DFT results

We ran r²SCAN on the point defect Cs_Ra (5-fold site) in Bi2 Ca1 Ra2 in #9 (1 out of 12) and found that its ΔE_sub is 1.75 eV.

We ran MACE-MPA-0 (machine-learned potential) on the point defect Cl_O (site 3 of 3) in double perovskite La2ZnTiO6 (1 out of 24) and found that its ΔE_sub is 2.81 eV.

We ran GGA-PBEsol on the point defect As_P in Mg1 Ni1 P1 in #194 (1 out of 8) and found that its ΔE_sub is 0.61 eV.

We ran r²SCAN+SOC on the point defect Ga_Al in Heusler ScPd2Al in #225 (1 out of 8) and found that its ΔE_sub is 0.31 eV.